Calculated properties

| Crystal | Symmetry | System | Theory | Remark | Result |
|---|---|---|---|---|---|
| AlHfTi₆ | P6̄m2, No. 187 | (1,1) superlattice | r²SCAN | - | cell volume per atom 17.7 Å3/atom |
| ZrPtNiCd | F-43m | - | LDA | doubtful: it includes the strain energy of another functional's geometry | formation enthalpy -0.54 eV atom⁻¹ |